Simulation summary

crystal, symmetry, case, theory, computed band gap [eV]
CdZnNCl (11-20), #160, d_slab = 6.9 Å, PBE+D3, 1.2